First-principles data

- monoclinic zirconia in #14, Hf_Zr-O_i associate, charge -1, spin 1/2, about C1 symmetry, nucleus: Zr with 8 O at 2.07 to 2.33 Å, 2.11 Å from the atom with the most spin: r2SCAN on HSE06 geometries (remark: this charge is never the stable one; the isotropic part lacks core polarization; in a test radical the isotropic part was over 25% off the all-electron value) b(⁹¹Zr) (axial hf coupling, A∥ = a + 2b) 0.35 MHz
- HfZrO4 in Pc, Sr on Hf's site next to interstitial H, polar orthorhombic phase, Hf and Zr in alternate (001) planes, charge 0, spin 1/2, about C1 symmetry, nucleus: Zr with 7 O at 2.02 to 2.29 Å, 4.02 Å from the atom with the most spin: DD-PBE0 on HSE06 geometries (remark: this charge is never the stable one; the isotropic part lacks core polarization) b(⁹¹Zr) (axial hf coupling, A∥ = a + 2b) -5.30 MHz